| compound | symmetry | system | theory | result |
|---|---|---|---|---|
| Mo3Ti | P4/mmm | - | PBEsol | bulk modulus 231 GPa |
| YHBrI | R3m | - | rev-vdW-DF2 | E_form -1.62 eV/atom |
| InNaSe2 | P-3m1 | -2% biaxial strain in the (0001) plane | r²SCAN+rVV10 | computed band gap 1.64 eV |
| CuNiSr2 | R3m | - | r²SCAN | bulk modulus 26 GPa |